DFT results

Q: What does GGA-PBEsol give for Ga2 In1 O6 Y1 (space group R32, #155)?
A: The hole eff. mass (directional harmonic avg.) is 1.486 m0.

Q: What does GGA-PBEsol give for ordered In0.4Ga0.4Al0.2P (space group Cm, #8) ((010) biaxial strain, ε = -1%)?
A: The hole eff. mass (directional harmonic avg.) is 0.222 m0, the E(ε) − E(0) is 2.294 meV per atom and the average in-plane normal stress (+ tensile, − compressive) is -1.607 GPa.

Q: What does GGA-PBEsol give for Hf1 O9 Sr3 Ti1 Zr1 (space group Amm2, #38) (at p = 20 GPa)?
A: The hole eff. mass (directional harmonic avg.) is 1.243 m0.

Task: estimate the rev-vdW-DF2 result for ordered GeS0.25Se0.75 (space group Pm, #6) (remark: doubtful).
Answer: hole eff. mass (directional harmonic avg.) 0.520 m0

Q: What does r²SCAN give for Ag2 Bi1 Nb1 O6 (space group R-3, #148) (at p = 2 GPa) (remark: doubtful)?
A: The hole eff. mass (directional harmonic avg.) is 2.523 m0.

Q: What does GGA-PBEsol give for ordered Sc0.25Ga0.25Al0.5N (space group Cm, #8)?
A: The hole eff. mass (directional harmonic avg.) is 2.243 m0.

Task: estimate the AM05 result for Hf1 O5 W1 (space group Pm, #6) (sheared by +2.4% between the [010] and [001] axes).
Answer: hole eff. mass (directional harmonic avg.) 2.009 m0, E(ε) − E(0) 1.002 meV per atom and τ_shear 1.048 GPa

Q: What does GGA-PBE give for Al4AsP3 (space group P-43m)?
A: The hole eff. mass (directional harmonic avg.) is 0.313 m0, the arithmetic mean of the Voigt and Reuss shear moduli is 45.20 GPa, the aggregate Young's modulus Y (VRH) is 113.8 GPa, the elastic stiffness c11 is 120.0 GPa and the elastic stiffness c12 is 58.05 GPa.

Task: estimate the GGA-PBE result for BaSrTi2O6 (space group Amm2) (-1.5% biaxial strain in the (001) plane) (remark: doubtful).
Answer: hole eff. mass (directional harmonic avg.) 1.332 m0

Task: estimate the r²SCAN result for ordered Sn0.625Ge0.375O (space group Imm2, #44) (under biaxial strain of +2.25% in the (001) plane, other dimensions fixed) (remark: doubtful).
Answer: hole eff. mass (directional harmonic avg.) 1.478 m0

Task: estimate the PW91 result for 3C-SiC (space group F-43m) (-0.75% uniaxial strain along [110]).
Answer: hole eff. mass (directional harmonic avg.) 0.502 m0
In experiments on unstrained SiC (3C, F-43m), the hole mass is 0.45 m_e.

Task: estimate the GGA-PBEsol result for Y3Sc2InN6 (space group Cm).
Answer: hole eff. mass (directional harmonic avg.) 0.392 m0